Computed values

r2SCAN+D3(BJ) run on MoReS4 (space group Pm), +0.5% [100] uniaxial strain finished: DOS near E_F (about ±0.2 eV) = 0.501 states/eV per atom, E_strain = 0.201 meV atom⁻¹, uniaxial stress (tension positive) = 0.706 GPa
r2SCAN run on Ba2SrTi3O9 (space group Pm) finished: computed energy band gap = 2.54 eV